* polar orthorhombic (Pca21) ZrO2 with Y on 6.25% of the cation sites and Cl on 3.12% of the anion sites, stress-free, one quasi-random Zr30Y2O62Cl2 cell: PBEsol orientationally averaged static dielectric constant, clamped cell 27.2, static relative permittivity εr along the long axis a at constant strain 23.5, strain-clamped static dielectric constant εbb 29.2, clamped static relative permittivity along the polar axis c 28.9
* tantalum nitride (TaN) [P-62m, no. 189], Ir in an interstitial position: optB86b-vdW on r2SCAN geometries (remark: not checked against measurements; may not be converged with the cell's size) Ir defect formation energy (reference: elemental bulk Ir) 7.64 eV
* amorphous HfO2 on amorphous InGa3Zn2O8, added F atom (bonded to 2 Ga at 1.93 to 1.99 Å with an angle of 102°; 2.2 Å into the amorphous InGa3Zn2O8 from the interface) at an O vacancy with added 2 F (charge 0; 2.4 Å into the amorphous InGa3Zn2O8 from the interface) in a stack: HSE06 (remark: one small model of the interface) IAO-derived net atomic charge q(F) in the ground state -0.47 e
* gaseous H2O2, name: hydrogen peroxide: binary-encounter-Bethe (BEB) theory on G0W0 levels//ωB97X-D3(BJ) (remark: not checked against measurements) Maxwellian electron-impact ionization rate coefficient at Te = 2 eV 3.9e-17 m³/s, Maxwellian electron-impact ionization rate coefficient at Te = 3 eV 4.2e-16 m³/s, Maxwellian electron-impact ionization rate coefficient at Te = 5 eV 3.5e-15 m³/s, Maxwellian electron-impact ionization rate coefficient at Te = 10 eV 2.2e-14 m³/s
* gas-phase RhCl3···GeH4 adduct formed prior to ligand exchange to RhHCl2 and GeH3Cl, spin multiplicity 1: ωB97X-D3(BJ) (remark: a ground state's spin is unsure) entropy difference ΔS vs. free reactants (298 K, 1 bar) -149.7 J/(mol K)
* a-In–Ga–Zn–O with cation ratio In:Ga:Zn = 2:1:2, Zn atom (bonded to 4 O; 2.40 Å from the defect) at interstitial H (charge +1; as a hydroxyl; nearest metals Zn at 2.4 Å, Zn at 2.5 Å, Zn at 2.5 Å, In at 2.6 Å and In at 3.0 Å): r2SCAN (remark: such values missed their lab check; a learned potential made the glass; includes a lasting rearrangement of the glass) nuclear quadrupole coupling constant C_Q of ⁶⁷Zn 20.5 MHz, EFG asymmetry parameter η 0.29
* F at the coincidence interface of Ir(111) with N-terminated WC-type TaN(0001), most stable site, one solute atom per 1.02 nm², matched at 16:13 surface cells, rotated by 13.9°, TaN strained by 2.7% and 2.7%: r2SCAN (remark: an idealized interface, with no sites tried inside the TaN) nearest Ir neighbor distance of the F solute 1.95 Å, nearest N neighbor distance of the F solute 2.26 Å, Bader charge on the F solute atom -0.62 e, fluorine solute atomic volume from Voronoi analysis 19.7 Å3
* bare W(110) slab, C atom (in CH3O; bonded to 3 H and O) of reacted Si(nPr)(OMe)3 (split into C5H13O2Si (on W) and CH3O (on W)), surface concentration Γ = 0.67 nm⁻²: PBEsol ΔSCF on r2SCAN+rVV10 geometries (remark: its lab check passed, but had no case like this; other products may be lower) C 1s binding energy (referenced to the Fermi level, calibrated to one measured line) 285.92 eV